DFT results

We ran HSE06 on r2SCAN geometries on an O atom (bonded to 3 In and 1 Ga; 3.63 Å from the defect) at an O vacancy holding two H (charge 0; as two H on metals; the missing O was bonded to 4 In; nearest metals In at 2.1 Å, In at 2.2 Å, In at 2.6 Å, In at 2.6 Å and In at 3.5 Å) in amorphous In-Ga-O with In:Ga = 2:1 (remark: such values missed their lab check; a learned potential made the glass) and found that its ¹⁷O quadrupole coupling constant (C_Q) is 2.64 MHz.

When an O atom (neighbours Ga at 1.78 Å (which has 4 O), Ga at 1.82 Å (4 O); 2.53 Å from the defect) at interstitial H (charge -1; as H on metal; nearest metals Ga at 1.6 Å, Ga at 2.2 Å, Ga at 2.5 Å, Ga at 2.6 Å and Ga at 3.2 Å) in a-Ga₂O₃ is calculated with HSE06 on r2SCAN geometries (remark: such values missed their lab check; a learned potential made the glass; usually not the lowest form at this charge; includes a lasting rearrangement of the glass; the sign means little, as η is near 1), the ¹⁷O quadrupole coupling constant (C_Q) is -5.04 MHz and the asymmetry parameter of the nuclear quadrupole interaction is 0.92.

We ran LAK on r2SCAN geometries on an O atom (bonded to 3 Ga; 1.78 Å from the defect) at interstitial H (charge +1; as a hydroxyl; nearest metals Ga at 2.3 Å, Ga at 2.4 Å, Ga at 2.5 Å, Ga at 2.8 Å and Ga at 3.4 Å) in amorphous In-Ga-O with In:Ga = 1:5 (remark: such values missed their lab check; a learned potential made the glass; includes a lasting rearrangement of the glass) and found that its ¹⁷O quadrupole coupling constant (C_Q) is 4.03 MHz.

We ran r2SCAN on an O atom (bonded to 2 In and 1 Zn at 1.97 to 2.14 Å) in amorphous InGaZnO4 (cooled at 3 K/ps) (defect-free, quenched sample 7) (remark: such values missed their lab check; a learned potential made the glass; the sign means little, as η is near 1) and found that its ¹⁷O quadrupole coupling constant (C_Q) is 3.79 MHz and its asymmetry parameter of the nuclear quadrupole interaction is 1.

When an O atom (bonded to 1 Ga and 3 Zn; 2.65 Å from the defect) at interstitial H (charge -1; as H on metal; nearest metals Zn at 1.7 Å, Zn at 1.7 Å, Ga at 2.6 Å, Zn at 2.7 Å and Ga at 3.0 Å) in amorphous In-Ga-Zn oxide (In:Ga:Zn = 1:3:6) is calculated with r2SCAN (remark: such values missed their lab check; a learned potential made the glass; usually not the lowest form at this charge), the ¹⁷O quadrupole coupling constant (C_Q) is -3.26 MHz and the asymmetry parameter of the nuclear quadrupole interaction is 0.78.

We ran HSE06 on r2SCAN geometries on an O atom (bonded to 2 In and 2 Zn at 1.91 to 2.36 Å) in amorphous In-Ga-Zn oxide (In:Ga:Zn = 2:1:3) (defect-free, quenched sample 1) (remark: such values missed their lab check; a learned potential made the glass; the sign means little, as η is near 1) and found that its ¹⁷O quadrupole coupling constant (C_Q) is -2.10 MHz.

When an O atom (bonded to 4 In; 3.61 Å from the defect) at interstitial H (charge -1; as a hydroxyl; nearest metals Zn at 2.7 Å, In at 2.8 Å, In at 2.8 Å, In at 2.8 Å and Zn at 2.9 Å) in a-In–Ga–Zn–O with cation ratio In:Ga:Zn = 5:1:3 is calculated with r2SCAN (remark: such values missed their lab check; a learned potential made the glass; it may ionize in a larger cell; metals trap two of the electrons, and in HSE06 such forms are almost never as stable as charge +1; includes a lasting rearrangement of the glass), the ¹⁷O quadrupole coupling constant (C_Q) is 1.90 MHz and the asymmetry parameter of the nuclear quadrupole interaction is 0.53.

When an O atom (neighbours Zn at 2.01 Å (which has 5 O), In at 2.06 Å (4 O), In at 2.10 Å (6 O); 2.47 Å from the defect) at an O vacancy holding one H (charge +1; as H on metal; the missing O was bonded to 3 In and 1 Zn; nearest metals Zn at 1.8 Å, In at 2.1 Å, In at 2.5 Å, In at 2.6 Å and Zn at 3.6 Å) in a-In–Ga–Zn–O with cation ratio In:Ga:Zn = 3:1:2 is calculated with LAK on r2SCAN geometries (remark: such values missed their lab check; a learned potential made the glass), the ¹⁷O quadrupole coupling constant (C_Q) is 3.79 MHz and the asymmetry parameter of the nuclear quadrupole interaction is 0.47.

We ran HSE06 on r2SCAN geometries on an O atom (bonded to 3 In and 1 Ga; 3.12 Å from the defect) at interstitial H (charge -1; as a hydroxyl; nearest metals In at 2.7 Å, In at 2.7 Å, In at 2.9 Å, In at 3.0 Å and Ga at 3.0 Å) in a-In–Ga–Zn–O with cation ratio In:Ga:Zn = 3:1:1 (remark: such values missed their lab check; a learned potential made the glass; metals trap two of the electrons, and in HSE06 such forms are almost never as stable as charge +1; the sign means little, as η is near 1) and found that its ¹⁷O quadrupole coupling constant (C_Q) is -1.57 MHz.

We ran r2SCAN on an O atom (bonded to 2 In, 1 Ga and 1 Zn; 2.78 Å from the defect) at an O vacancy holding one H (charge -1; as H on metal; the missing O was bonded to 2 In and 2 Ga; nearest metals Ga at 1.8 Å, Ga at 2.2 Å, In at 2.3 Å, In at 2.3 Å and Ga at 3.4 Å) in a-In–Ga–Zn–O with cation ratio In:Ga:Zn = 4:1:1 (remark: such values missed their lab check; a learned potential made the glass; the structure isn't a minimum in HSE06; it may ionize in a larger cell; metals trap two of the electrons, and in HSE06 such forms are almost never as stable as charge +1) and found that its ¹⁷O quadrupole coupling constant (C_Q) is -1.82 MHz and its asymmetry parameter of the nuclear quadrupole interaction is 0.84.

When an O atom (bonded to 2 In and 2 Zn; 3.60 Å from the defect) at interstitial H (charge +1; as a hydroxyl; nearest metals In at 2.5 Å, In at 2.7 Å, In at 2.7 Å, Zn at 2.8 Å and Zn at 2.9 Å) in amorphous In-Zn-O with In:Zn = 1:1 is calculated with r2SCAN (remark: such values missed their lab check; a learned potential made the glass; includes a lasting rearrangement of the glass), the ¹⁷O quadrupole coupling constant (C_Q) is 3.00 MHz and the asymmetry parameter of the nuclear quadrupole interaction is 0.47.

We ran HSE06 on r2SCAN geometries on an O atom (bonded to 1 In and 2 Ga at 1.80 to 2.16 Å) in a-In–Ga–Zn–O with cation ratio In:Ga:Zn = 1:1:2 (sample 3, generated by quenching, no defect introduced) (remark: such values missed their lab check; a learned potential made the glass) and found that its ¹⁷O quadrupole coupling constant (C_Q) is 4.83 MHz.

When an O atom (bonded to 4 In; 2.94 Å from the defect) at an O vacancy (charge 0; the missing O was bonded to 2 In, 1 Ga and 1 Zn; nearest metals Ga at 1.6 Å, In at 1.7 Å, Zn at 2.1 Å, In at 2.5 Å and In at 3.5 Å) in a-In–Ga–Zn–O with cation ratio In:Ga:Zn = 2:3:1 is calculated with HSE06 on r2SCAN geometries (remark: such values missed their lab check; a learned potential made the glass), the ¹⁷O quadrupole coupling constant (C_Q) is -2.38 MHz.

We ran r2SCAN with semicore states on an O atom (bonded to 3 Ga at 1.88 to 1.97 Å) in amorphous Ga-Zn oxide (Ga:Zn = 5:1) (defect-free, quenched sample 1) (remark: such values missed their lab check; a learned potential made the glass) and found that its ¹⁷O quadrupole coupling constant (C_Q) is 4.91 MHz.

When an O atom (bonded to 3 In and 1 Ga at 1.85 to 2.42 Å) in amorphous In-Ga-Zn oxide (In:Ga:Zn = 2:2:1) (defect-free, quenched sample 8) is calculated with r2SCAN (remark: such values missed their lab check; a learned potential made the glass; the sign means little, as η is near 1), the ¹⁷O quadrupole coupling constant (C_Q) is 2.10 MHz and the asymmetry parameter of the nuclear quadrupole interaction is 0.97.

When an O atom (bonded to 2 In and 1 Ga; 3.16 Å from the defect) at an O vacancy (charge 0; the missing O was bonded to 2 Ga and 1 Zn; nearest metals Zn at 1.6 Å, Ga at 1.6 Å, Ga at 1.6 Å, Ga at 3.1 Å and Ga at 3.3 Å) in a-In–Ga–Zn–O with cation ratio In:Ga:Zn = 1:2:1 is calculated with r2SCAN (remark: such values missed their lab check; a learned potential made the glass; the sign means little, as η is near 1), the ¹⁷O quadrupole coupling constant (C_Q) is 4.13 MHz and the asymmetry parameter of the nuclear quadrupole interaction is 0.91.

When an O atom (bonded to 1 In and 2 Ga; 3.59 Å from the defect) at an O vacancy holding two H (charge 0; as two H on metals; the missing O was bonded to 1 In, 1 Ga and 1 Zn; nearest metals Zn at 1.5 Å, Ga at 2.0 Å, In at 2.2 Å, Ga at 2.8 Å and Zn at 3.7 Å) in a-In–Ga–Zn–O with cation ratio In:Ga:Zn = 2:1:1 is calculated with r2SCAN (remark: such values missed their lab check; a learned potential made the glass), the ¹⁷O quadrupole coupling constant (C_Q) is 5.50 MHz and the asymmetry parameter of the nuclear quadrupole interaction is 0.55.

When an O atom (bonded to 4 In; 3.52 Å from the defect) at an O vacancy holding one H (charge +1; as H on metal; the missing O was bonded to 3 In; nearest metals In at 2.0 Å, In at 2.1 Å, In at 2.2 Å, In at 3.7 Å and In at 3.7 Å) in amorphous In-Ga-O with In:Ga = 3:1 is calculated with LAK on r2SCAN geometries (remark: such values missed their lab check; a learned potential made the glass; the sign means little, as η is near 1), the ¹⁷O quadrupole coupling constant (C_Q) is 2.53 MHz.

We ran LAK on r2SCAN geometries on an O atom (bonded to 2 In, 1 Ga and 1 Zn; 3.54 Å from the defect) at an O vacancy holding two H (charge +2; as one H on metal and a hydroxyl; the missing O was bonded to 2 In and 2 Zn; nearest metals In at 2.2 Å, In at 2.6 Å, Zn at 2.7 Å, Zn at 3.0 Å and In at 3.8 Å) in a-In–Ga–Zn–O with cation ratio In:Ga:Zn = 2:1:2 (remark: such values missed their lab check; a learned potential made the glass; the structure isn't a minimum in HSE06) and found that its ¹⁷O quadrupole coupling constant (C_Q) is -1.55 MHz.

We ran HSE06 on r2SCAN geometries on an O atom (bonded to 4 Zn; 2.66 Å from the defect) at interstitial H (charge -1; as H on metal; nearest metals Zn at 1.7 Å, Zn at 1.7 Å, In at 2.6 Å, Zn at 2.8 Å and Zn at 3.0 Å) in amorphous In-Zn-O with In:Zn = 1:3 (remark: such values missed their lab check; a learned potential made the glass; usually not the lowest form at this charge; includes a lasting rearrangement of the glass) and found that its ¹⁷O quadrupole coupling constant (C_Q) is 2.52 MHz.

When an O atom (bonded to 1 In and 2 Ga; 2.25 Å from the defect) at interstitial H (charge -1; as H on metal; nearest metals Ga at 1.7 Å, Ga at 2.2 Å, In at 2.3 Å, In at 2.9 Å and Ga at 3.1 Å) in amorphous In-Ga-O with In:Ga = 1:1 is calculated with r2SCAN (remark: such values missed their lab check; a learned potential made the glass; usually not the lowest form at this charge; includes a lasting rearrangement of the glass), the ¹⁷O quadrupole coupling constant (C_Q) is 5.84 MHz and the asymmetry parameter of the nuclear quadrupole interaction is 0.46.

We ran r2SCAN on an O atom (bonded to 3 In and 1 Zn at 2.06 to 2.36 Å) in a-In–Ga–Zn–O with cation ratio In:Ga:Zn = 10:1:1 (sample 3, generated by quenching, no defect introduced) (remark: such values missed their lab check; a learned potential made the glass) and found that its ¹⁷O quadrupole coupling constant (C_Q) is -2.39 MHz and its asymmetry parameter of the nuclear quadrupole interaction is 0.65.

We ran LAK on r2SCAN geometries on an O atom (bonded to 2 In and 1 Zn; 2.49 Å from the defect) at an O vacancy holding one H (charge +1; as H on metal; the missing O was bonded to 2 In and 2 Zn; nearest metals Zn at 2.0 Å, In at 2.3 Å, Zn at 2.4 Å, In at 2.5 Å and Zn at 2.9 Å) in a-In–Ga–Zn–O with cation ratio In:Ga:Zn = 5:1:6 (remark: such values missed their lab check; a learned potential made the glass) and found that its ¹⁷O quadrupole coupling constant (C_Q) is 4.13 MHz.

We ran LAK on r2SCAN geometries on an O atom (bonded to 4 In; 3.89 Å from the defect) at interstitial H (charge +1; as a hydroxyl; nearest metals In at 2.5 Å, In at 2.5 Å, In at 2.7 Å, In at 2.8 Å and In at 2.9 Å) in a-In₂O₃ (remark: such values missed their lab check; a learned potential made the glass) and found that its ¹⁷O quadrupole coupling constant (C_Q) is -1.51 MHz.